DFT results

crystal, functional, remark, distance to the nearest As atom (at its lowest site) [Å], height above the clean surface's outermost atom (at its lowest site) [Å], Bader charge (at its lowest site) [e], magnitude of its Hirshfeld spin moment (at its lowest site) [μB]
Fe monomer on bare InAs(110), r²SCAN+rVV10, "the adatom is metastable, as it's lower once it enters or rearranges the surface; it lies within the top layers, so is no ordinary adatom; functionals disagree on its spin", 2.43, -0.38, 0.49, 3.23